Simulation summary

PBE gives the barium tantalum hafnium oxide Ba3TaHf2O9 (space group #123) an E_form of -3.2 eV/atom. AM05 gives LaPd3 intermetallic (space group #221) (lattice fixed to that of ScPd3) an average DOS within approximately ±0.2 eV of the Fermi level of 0.203 states/eV per atom and a mean magnitude of the group velocity on the Fermi surface of 8.372 10⁵ m/s. PBEsol predicts that MoCoSi (space group F-43m) has a volume per atom of 14 Å^3/atom. PET-OMAD-S+D3(BJ) (machine-learned potential) gives ordered WS0.75SeTe0.25 (space group #8) a volume per atom of 19 Å^3/atom.